Calculations on a free-standing (100) film of 6 cation layers cut from α-PbO2-type (Pbcn) GeO2 (indexed on a 4.3 × 5.3 × 4.8 Å cell, bare) with r²SCAN+rVV10 (remark: not checked against measurements) yield a surface stress along the cell's 4.77 Å edge (positive if tensile) of -4.25 N/m, a surface stress perpendicular to the cell's 4.77 Å edge (positive if tensile) of -1.64 N/m and a magnitude of the shear surface stress along the cell's 4.77 Å edge of 0.00 N/m.